PuY2K2S6 (C2/m); HSE06 hybrid DFT; calculated E_gap 2.05 eV
Ba2BrF3 (P-3m1); HSE06 hybrid DFT; calculated E_gap 6.70 eV